DFT results

SiGe (F-43m) with Al on 3.7% of the Ge sites (8.7×10²⁰ cm⁻³), ordered alloy, periodic array of neutral dopants, at the undoped r2SCAN lattice, no spin-orbit coupling by HSE06 on r2SCAN geometries (remark: not checked against measurements) => VBM position above E_F 0.324 eV, distance of the Fermi level below the bottom of the conduction band 1.331 eV
amorphous In-Ga-Zn oxide (In:Ga:Zn = 1:2:1), O vacancy (charge +1; the missing O was bonded to 2 In, 1 Ga and 1 Zn; nearest metals Zn at 2.1 Å, In at 2.2 Å, In at 2.3 Å, Ga at 2.5 Å and In at 3.3 Å) by HSE06 on r2SCAN geometries (remark: not checked against measurements; a learned potential made the glass; this form is never the stable one in HSE06) => second-moment width √M_2 of the full In, Ga and H ESR hyperfine envelope 170.2 mT, root-mean-square width of the entire electron spin resonance spectrum arising from indium, gallium and hydrogen hyperfine interactions (neglecting the nucleus that broadens it most) 33.6 mT, spin participation ratio (as a fraction of a cell of about 170 atoms) 0.061
Gd-doped monoclinic HfO₂ (P21/c) with Gd on 6.25% of cation sites and charge-compensating vacancies on 1.56% of O sites, ε_xx = ε_yy = +3% referred to the polar phase's (111) plane, this phase's own lowest-energy orientation, one SQS realization, Hf₃₀Gd₂O₆₃ by DFT-LDA (remark: not checked against measurements) => average low-frequency dielectric constant at constant strain 18.4, clamped static out-of-plane κ for a long axis about 55° and a 2-fold axis about 55° to the film normal, the normal lying in the obtuse angle 18.4, mean electronic dielectric constant 5.04, smallest eigenvalue of the static ε_r tensor at zero strain change 15.2, intermediate principal value of the clamped static dielectric tensor 19.4, ε_max^S (static, largest principal value) 20.4
clean W(110), reaction C4H9* → C4H8 + H* at a full inhibitor layer of butanethiol (bound by BuSH → C4H9* + S* + ½ H2; 2.7 per nm²), supercell area of 1.48 nm² by transition-state theory on r2SCAN+rVV10 (remark: this method missed its lab check on layers' densities and losses; the loss may only thin the layer) => log10 of the site-normalised net rate (s⁻¹) at 150 °C, parallel reactions not considered 3.1, log10 of the site-normalised net rate (s⁻¹) at 250 °C, parallel reactions not considered 6.0, log10 of the site-normalised net rate (s⁻¹) at 350 °C, parallel reactions not considered 8.0, log10 of the site-normalised net rate (s⁻¹) at 450 °C, parallel reactions not considered 9.3
silicon-I, substitutional In (In_Si), charge 0, spin 1/2, about Cs symmetry, nucleus: Si with 4 Si at 2.35 to 2.36 Å, 3.72 Å from the atom with the most spin by HSE06 hybrid DFT (remark: the cell is far too small for this state) => atomic spin population (Voronoi partitioning) 0.026 electrons, PAW-sphere s spin population of the atom 0.001 electrons, l = 1 component of the spin population in the atom's PAW sphere 0.012 electrons, d-orbital spin population in the atom's PAW sphere 0.001 electrons
H interstitial in amorphous Ga-Zn-O (Ga:Zn = 1:5), mean across sites, E_F at CBM, reservoir ½H₂ by HISS (remark: a learned potential made the glass; not checked against measurements) => formation energy of the defect in the +1 charge state -0.17 eV, defect formation energy for q = -1, with only the hydride counted at q = -1 0.18 eV
gas-phase reaction HfCl3(OH) → HfCl2(OH) + Cl by r2SCAN-D4//PBE0-D3(BJ) (remark: not checked against measurements) => BDE_298 508.0 kJ/mol
low-density a-InGaZnO₄ model with ρ = 5.53 g·cm⁻³, interstitial H (charge 0; as H on metal; nearest metals Zn at 1.7 Å, Zn at 1.8 Å, Ga at 2.6 Å, Ga at 3.3 Å and Zn at 3.3 Å) by r2SCAN meta-GGA (remark: not checked against measurements; a learned potential made the glass; this form is never the stable one in HSE06) => second-moment width √M_2 of the full In, Ga and H ESR hyperfine envelope 14.0 mT, root-mean-square width of the entire electron spin resonance spectrum arising from indium, gallium and hydrogen hyperfine interactions (neglecting the nucleus that broadens it most) 9.0 mT, spin participation ratio (as a fraction of a cell of about 170 atoms) 0.034
neutral Zn atom interacting with a neutral Mo atom in vacuum, spin-polarized (unrestricted), lowest state found by scalar-relativistic Hartree-Fock (remark: unlike r2SCAN's) => 2M_S at R = 0.35 Å 2, 2M_S at R = 0.4 Å 2, 2M_S at R = 1 Å 4, 2M_S at R = 1.1 Å 4, 2M_S at R = 1.4 Å 6, 2M_S at R = 1.5 Å 6
interstitial O at the coincidence interface of tetragonal WSi₂(110) with Ti-terminated TiN(111), one impurity atom per 0.71 nm², near-coincidence match of 4:9 surface cells, in-plane rotation 0.2°, misfit accommodated by straining TiN 1.2% and 0.4% by DFT (PBEsol) (remark: not checked against measurements; an idealized interface, with no sites tried inside the TiN) => interstitial segregation energy from bulk WSi₂ at the lowest-energy segregation site (negative if exothermic) -3.80 eV
gaseous SiCl(OMe), name: chloro(methoxo)silicon by binary-encounter-Bethe (BEB) theory on Hartree-Fock orbitals with an ωB97M-V threshold (remark: not checked against measurements) => total ionisation cross section σ_ion for 70 eV electrons 10.2 Å², total ionisation cross section σ_ion for 100 eV electrons 9.91 Å², total ionisation cross section σ_ion for 200 eV electrons 7.81 Å², total ionisation cross section σ_ion for 500 eV electrons 4.56 Å², total ionisation cross section σ_ion for 1000 eV electrons 2.76 Å²
a-InGaO (In:Ga = 3:1), In atom (with a share of the trapped electrons; neighbours O at 2.13, 2.21, 2.27 and 2.27 Å; nearest metal In at 2.72 Å; 5.64 Å from the defect) at interstitial H (charge -1; as a hydroxyl; nearest metals In at 2.6 Å, In at 2.6 Å, In at 2.6 Å, In at 2.8 Å and In at 3.1 Å) by r2SCAN ΔSCF (remark: not checked against measurements; a learned potential made the glass; it may ionize in a larger cell; metals trap two of the electrons, and in HSE06 such forms are almost never as stable as charge +1; includes a lasting rearrangement of the glass; without the cell's charged background, about 0.2 eV higher per unit of positive charge) => core-electron binding energy shift ΔCEBE of In 3d from the In mean in the defect-free film -0.81 eV
Al₃O₃N glass, reaction Al-O + H2O → Al-OH + H-O of one molecule with one Al-O bond, single representative site, d(Al–O) = 1.79 Å, attacked Al coordination: 2 O + 2 N, leaving O coordination: 3 Al, ∠Al–O–Al = 89° and 131° to the breaking bond by rev-vdW-DF2 on r2SCAN+rVV10 geometries (remark: barely checked against measurements; a learned potential made the glass; other bonds change too; probably about 0.2 eV too low, to judge by coupled cluster on molecules; the search is unsure in glasses with a metal; includes the molecule's move from another atom, where it may react more easily; the attacked bond doesn't fully break) => activation barrier ΔE‡ referenced to the molecule's most stable precursor state at the bond 0.56 eV
anatase-phase TiO₂ with 2 Lu substituted for Ti and 1 O atom removed in a cell of 16 formula units, lowest-energy configuration found, zero stress, space group Pm, axes of the ideal anatase cell with a ≤ b by DFT-LDA (remark: the same calculation in PBEsol on the r2SCAN+rVV10 structure missed its lab check) => a-axis high-frequency permittivity ε_∞ 6.25, high-frequency relative permittivity ε_∞ in the b direction 5.99, ε_∞ along c 5.65
diamond-cubic Ge (Fd-3m), N on Ge's site, charge -1, no free-carrier scattering by HSE06 (partly with r2SCAN force constants) + T-matrix and Boltzmann transport (remark: the same calculation in r2SCAN missed its lab check on dopants that give free carriers; from a small supercell, whose images affect the defect strongly; the force constants are rough) => 300 K lattice thermal conductivity at a defect density of 1E17 cm-3 66.5 W m⁻¹ K⁻¹, κ_L at 300 K with 1 × 10¹⁸ defects/cm³ 66.1 W m⁻¹ K⁻¹, lattice heat conductivity for 1 × 10¹⁹ defects per cubic centimeter at 300 K 62.8 W m⁻¹ K⁻¹, κ_ph (T = 300 K, N_def = 1 × 10²⁰ cm⁻³) 45.4 W m⁻¹ K⁻¹, lattice part of the thermal conductivity at 300 K with 1 × 10²¹ defects per cm³ 18.4 W m⁻¹ K⁻¹
the gas-phase dissociative electron attachment e⁻ + WFCl3 → WCl3 + F⁻ by PBE0-D3(BJ)//ωB97X-D3(BJ) (remark: not checked against measurements) => thermodynamic threshold energy at 0 K 1.77 eV
clean Mo(110), S atom (in C6H13S; bonded to C, and to 4 Mo of the surface) of reacted HexSH (split into C6H13S (on Mo) and H (on Mo)), 0.89 nm⁻² coverage by r2SCAN+rVV10 (remark: other products may be lower) => d_S-C 1.86 Å, minimum S–Mo bond distance to the substrate 2.39 Å, d_max(S–Mo) to the surface 2.93 Å, height above the topmost non-hydrogen atom of the adsorbate-free surface 1.7 Å
V3B2 (P4/mbm) by r2SCAN meta-GGA => a-axis length 5.7008 Å, c-axis lattice parameter 3.0054 Å; vs experimental value: a = 5.76, c = 3.04 Å (D5a)
a free-standing (010) film of 4 cation layers cut from non-polar orthorhombic (Pbcn) Hf0.5Zr0.5O2, indexed on a 4.9 × 5.7 × 5.2 Å cell, Hf and Zr in alternate planes, bare by r2SCAN+rVV10 (remark: not checked against measurements) => longitudinal surface stress along the 4.95 Å edge of the surface cell (negative if compressive) 1.17 N/m, tension-positive surface stress at right angles to the cell's 4.95 Å side 3.26 N/m, shear surface stress along the 4.95 Å cell edge (absolute value) 4.73 N/m
a-HfO₂/a-SiO₂ MIM structure (TiN(001) electrodes, added O dose of 1.7 × 10¹⁴ atoms/cm²), O atom (bonded to 2 Si at 1.63 to 1.65 Å with an angle of 125°; 3.9 Å into the amorphous SiO2 from the electrode's outer plane) in a stack by PBEsol ΔSCF on r2SCAN geometries (remark: atoms' shifts narrowly missed their lab check; one small model of the interface; the shift's zero is unsure by a few tenths of an eV; includes this model's interface dipole) => ΔBE(O 1s) vs. the mean in amorphous HfO₂ at 3–5.5 Å from the metal 0.83 eV, O 1s BE shift excluding final-state screening, referenced to the mean line of the amorphous HfO₂ region 3 to 5.5 Å from the metal -0.38 eV, screening contribution to the O 1s binding energy shift relative to the average at 3–5.5 Å from the metal in amorphous HfO₂ 1.21 eV
5-layer stack of WSe2 in AbA BcB CaC AbA BaB stacking, site order: bottom to top, uppercase = anion by rev-vdW-DF2 (remark: not checked against measurements) => interlayer distance between the facing atomic planes of layers 1 and 2 from the bottom 3.185 Å, interlayer distance between the facing atomic planes of layers 2 and 3 from the bottom 3.185 Å, interlayer distance between the facing atomic planes of layers 3 and 4 from the bottom 3.185 Å, interlayer distance between the facing atomic planes of layers 4 and 5 from the bottom 3.176 Å
TiAl3 (I4/mmm), Co migration by the vacancy mechanism, on Al's site, paired with a vacancy of Al by RPBE on r2SCAN geometries (remark: not checked against measurements; activation energies built on it missed their lab check) => activation energy for migration within the (001) plane 1.10 eV, upper limit on the migration energy for diffusion in all three dimensions 1.58 eV, energy of the highest solute–vacancy exchange transition state above the lowest-energy solute–vacancy pair 1.13 eV
the aqueous cleavage of the Ge-Ge bond of Ge(GeH3)2F-GeH3 (a cluster model of germanium) by HF2⁻, 3 further explicit waters, etchant at 1 mol/L, an alternative to the lowest path found, direct path with no adduct by ωB97M-V/C-PCM//B3LYP-D4 (remark: this method missed its lab check; ωB97M-V's barriers for Ge and SiGe are far above those from measured etch rates) => ΔG‡(25 °C, largest rise from reactants or any earlier minimum) 145.8 kJ/mol
gaseous AlMe2(dmae), name: (2-dimethylaminoethoxo)dimethylaluminium by ωB97M-V//ωB97X-D3(BJ) => weight of C-centered 2p orbitals in the vertical-ionization hole orbital 51 %, weight of O-centered 2p orbitals in the vertical-ionization hole orbital 32 %, weight of H-centered 1s orbitals in the vertical-ionization hole orbital 8 %, weight of C-centered 2s orbitals in the vertical-ionization hole orbital 5 %, rms radius of the hole orbital for vertical ionization 2.1 Å